DFT results

We ran WC on a (100) slab of orthorhombic BeSiN₂ (d_slab = 10.0 Å) and found that its valence band maximum below the vacuum level is 5.62 eV.
When substitutional Mg on the In site (next to 2 As and 2 P) in In₅GaP₄As₂ in P-4m2, #115 (1 in every 10 substituted) is calculated with r²SCAN, the a is 4.127 Å, the unit-cell parameter c is 17.97 Å, the average nearest-neighbor distance at the 4-coordinate dopant site is 2.562 Å and the relative change in volume per atom is -0.588 %.
We ran BEEF-vdW on VMn₂Al₅ in I4/mmm, #139 and found that its total magnetic moment per atom is 0.51 Bohr magnetons per atom.
We ran HSE03 on the (100) surface of VO2 in I4/m (10.0 Å film) (remark: doubtful: it includes the strain energy of another functional's geometry) and found that its γ_surf is 0.32 J/m^2.
When a (0001) slab of Fe₂Co₂Ge in R-3m, #166 (d_slab = 4.1 Å) is calculated with WC, the total magnetic moment per atom is 1.66 Bohr magnetons per atom.
When the (100) surface of Au3Cu in Pmmn (11.6 Å film) is calculated with GGA-PBEsol (remark: doubtful), the DOS within ~0.2 eV of EF is 0.318 states/eV per atom.
When a (010) slab of BeCdSe₂ in Pna2₁, #33 (d_slab = 11.9 Å) is calculated with HSE, the mean distance to the closest neighbouring atom is 2.300 Å, the film thickness measured between the outermost atomic centers is 10.70 Å and the shortest nearest-neighbor distance is 2.130 Å.
We ran HSE06+D3(BJ) on Y6S3Te5Se in Cm (remark: doubtful: it includes the strain energy of another functional's geometry) and found that its enthalpy of mixing ΔH_mix from the R3m end members Y₂SSe₂ and Y₂STe₂ is 13.55 meV atom⁻¹.
We ran PBEsol+SOC on a (100) slab of UBN in Cmcm, #63 (d_slab = 3.5 Å) and found that its DOS within ~0.2 eV of EF is 2.690 states/eV per atom.
We ran MGGAC on a (101) slab of Cs₂SeF₄Cl₂ in I4/m, #87 (d_slab = 17.4 Å) and found that its valence band maximum below the vacuum level is 6.39 eV.
We ran GGA-PBEsol on a (11-20) slab of MoSiC₂ in R3m, #160 (d_slab = 4.6 Å) and found that its DOS within ~0.2 eV of EF is 0.441 states/eV per atom.
We ran MS-PBEl on a (010) slab of HfPdSb in Pnma, #62 (d_slab = 10.9 Å) (remark: doubtful: it includes the strain energy of another functional's geometry) and found that its γ_surf is 1.22 J/m^2.
When a (010) slab of AuAlS₂ in P2/c, #13 (d_slab = 10.6 Å) is calculated with HSE03 (remark: doubtful: it includes the strain energy of another functional's geometry), the γ_surf is 0.13 J/m^2.
We ran GGA-PBEsol on a neutral Ag vacancy in Ag6TeO8 in R-3 (30-atom cell) and found that its DOS within ~0.4 eV of EF is 0.382 states/eV per atom.
When a neutral K monovacancy in rock-salt KH (supercell size: 32 atoms, chemical potential limit: K-rich) is calculated with DFT-LDA (remark: doubtful: it includes the strain energy of another functional's geometry), the formation energy E_f is 3.42 eV.
When SrCa₃Ag₂Pd₂ in P-4m2, #115 is calculated with MACE-MPA-0 (machine-learned potential), the vt (polycrystal) is 1.762 km/s and the Debye temperature from elastic wave velocities is 201.1 K.
When a (101) slab of Sc₃PdNi₂ in P4/mmm, #123 (d_slab = 12.0 Å) is calculated with HSE (remark: doubtful: it includes the strain energy of another functional's geometry), the γ_surf is 1.74 J/m^2.
We ran r²SCAN on a (101) slab of VW in P4/nmm, #129 (d_slab = 8.2 Å) and found that its work function Φ is 4.24 eV.
We ran PET-OMat-S (machine-learned potential) on substitutional Te on the I site (site 1 of 3) in CsBe₂I₅ in C2, #5 (1 in every 20 substituted) and found that its substitution energy E_sub is 1.55 eV.
We ran MACE-MPA-0 (machine-learned potential) on CsRb₃Sc₄S₈ in R3m, #160 and found that its average volume per atom is 25.3 A^3/atom.
When Sc2CrH6 in Fm-3m is calculated with HSE, the theoretical E_gap is 1.44 eV.
When YZr₃N₄ in Cmmm, #65 is calculated with GGA-PBEsol, the DOS within ~0.4 eV of EF is 0.281 states/eV per atom.
When MoRh₄ in C2/m, #12 is calculated with r²SCAN, the DOS within ~0.4 eV of EF is 1.090 states/eV per atom.
We ran GGA-PBEsol on a (100) slab of CrPd₂Au₆ in C2/m, #12 (d_slab = 11.5 Å) (remark: not the ground state) and found that its work function Φ is 4.95 eV.
When substitutional Ti on the Nb site in Nb₃S₄ in P6₃/m, #176 (1 in every 12 substituted) is calculated with HSE, the DOS within ~0.4 eV of EF is 0.233 states/eV per atom.
When a (11-20) slab of BaCa₂Zn₂Ga₂ in R-3m, #166 (d_slab = 4.5 Å) is calculated with r²SCAN, the mean distance to the closest neighbouring atom is 2.758 Å, the film thickness measured between the outermost atomic centers is 3.090 Å and the shortest nearest-neighbor distance is 2.426 Å.
When a neutral B vacancy in YNi5B2 in Immm (32-atom cell) is calculated with SOGGA11, the DOS within ~0.4 eV of EF is 0.619 states/eV per atom.
When Si substituting for Al in ScCu4Al in F-43m (1 in 4) is calculated with r²SCAN, the a is 6.877 Å, the average nearest-neighbor distance at the 16-coordinate dopant site is 2.888 Å and the relative change in volume per atom is -0.660 %.
We ran vdW-DF-cx on a neutral Ru vacancy in Ca2RuAgO6 in R3 (40-atom cell) and found that its theoretical occupied-unoccupied gap is 0.000 eV.
When substitutional I on the Te site (site 3 of 5) in TlGe₃SbTe₅ in Cm, #8 (1 in every 15 substituted) is calculated with r²SCAN, the substitution energy E_sub is 0.35 eV.
We ran mBEEF on a neutral Ni-on-Mg antisite in MgNi3B in Pm-3m (35-atom cell, from the pure elements) (remark: doubtful: it includes the strain energy of another functional's geometry) and found that its formation energy E_f is 2.17 eV.
We ran SevenNet-l3i5 (machine-learned potential) on a neutral Pd monovacancy (site 1 of 2) in CaPd₆In₆ in C2/m, #12 (26-atom supercell, referenced to the pure elements) and found that its formation energy E_f is 1.24 eV.